Computed values

| Compound | Symmetry | Functional | ΔE_f [eV atom⁻¹] |
|---|---|---|---|
| tetragonal Au3BiSe4 | I-42m | PBEsol | 0.0 |